DFT results

With r2SCAN+rVV10, we obtain for Cs6S11 (P1) a heat of formation of -0.88 eV/atom.